Simulation summary

r²SCAN+rVV10 predicts that the reaction Br* + H* → HBr(g) (recombinative desorption) at two bonded surface atoms (Si-Br and C-H) on 4H-SiC(11-20) that is otherwise covered with H (1.07 nm² surface cell) (remark: this method missed its lab check on barriers; the saddle may be that of another motion) has an activation barrier of 3.71 eV, a reverse barrier (from the adsorbed products) of 0.06 eV and an overall barrier (largest rise from any state to a later one, desorption included) of 4.02 eV.

ωB97M-V//r²SCAN+rVV10 gives the reaction N-H* + SiH4 → N-SiH3* + H2 on amorphous Si3N4 with 4.3 NH2 and 4.3 NH per nm² (1.16 nm² cell) (remark: r2SCAN+rVV10 missed its lab check on barriers; its edge-sharing tetrahedra may be unusually reactive; one patch of a glass that a learned potential made; the saddle may be that of another motion; the slab has a lower form) an activation barrier (from the adsorbed state) of 1.59 eV and a transition-state energy (relative to the separated reactants) of 1.17 eV.